Computed values

crystal & symmetry & method & remark & ΔH$_{mix}$ relative to MgSe (F$\bar{4}$3m) and BeSe (F$\bar{4}$3m) [meV/atom] \\
\hline
MgBeSe$_{2}$ & P$\bar{4}$m2, tetragonal & RPA@r²SCAN & doubtful: the cell and its end members may not have kept one structure & 79.83 \\